Calculated properties

## zinc-blende SiGe (space group F-43m), vacancy of Si next to interstitial H, an ordered alloy, charge -2, spin 1/2, about Cs symmetry, nucleus: Si with 4 Ge at 2.40 Å, 6.22 Å from the atom with the most spin, mean of 2 alike
PBEsol on HSE06 geometries results
remark: the isotropic part lacks core polarization
isotropic ²⁹Si hyperfine coupling a: -7.18 MHz
axial ²⁹Si hyperfine coupling b (A∥ = a + 2b): -0.88 MHz

## Si, gallium–vacancy pair, charge -1, spin 1, about C3v symmetry, nucleus: Si with 4 Si at 2.36 to 2.37 Å, 3.98 Å from the atom with the most spin, mean of 3 alike
PBEsol on HSE06 geometries results
remark: the isotropic part lacks core polarization
isotropic ²⁹Si hyperfine coupling a: -9.80 MHz
axial ²⁹Si hyperfine coupling b (A∥ = a + 2b): -1.51 MHz

## 4H-SiC, magnesium dopant on a silicon site, 4H polytype, charge -1, spin 1/2, on the quasi-cubic site of Si, about Cs symmetry, nucleus: Si with 4 C at 1.85 to 1.89 Å, 1.85 Å from the atom with the most spin, mean of 2 alike
HSE results
remark: the isotropic part lacks core polarization
isotropic ²⁹Si hyperfine coupling a: 28.5 MHz
axial ²⁹Si hyperfine coupling b (A∥ = a + 2b): 0.65 MHz

## beta-Si3N4 (space group P63/m), vacancy of N next to interstitial H, charge -3, spin 1/2, on the N site with 3 Si at a mean 1.74 Å, about Cs symmetry, nucleus: Si with 3 N at 1.83 Å and 1 Si at 2.38 Å, 2.38 Å from the atom with the most spin, mean of 2 alike
HSE results
remark: the isotropic part lacks core polarization
isotropic ²⁹Si hyperfine coupling a: -74.4 MHz
axial ²⁹Si hyperfine coupling b (A∥ = a + 2b): -19.7 MHz

## alpha-quartz SiO2 (space group #154), boron dopant on a silicon site neighboring a magnesium dopant on a silicon site, charge 0, spin 1/2, about C1 symmetry, nucleus: Si with 4 O at 1.56 to 1.64 Å, 4.0 Å from the atom with the most spin
DD-PBE0 on HSE06 geometries results
remark: the isotropic part lacks core polarization
isotropic ²⁹Si hyperfine coupling a: -0.12 MHz
axial ²⁹Si hyperfine coupling b (A∥ = a + 2b): -0.24 MHz

## Si2N2O (space group Cmc21), vacancy of O next to interstitial H, charge -2, spin 1/2, about C1 symmetry, nucleus: Si with 3 N at 1.79 to 1.83 Å and 1 Si at 2.29 Å, 2.29 Å from the atom with the most spin
r2SCAN on HSE06 geometries results
remark: the isotropic part lacks core polarization
isotropic ²⁹Si hyperfine coupling a: -116 MHz
axial ²⁹Si hyperfine coupling b (A∥ = a + 2b): -20.2 MHz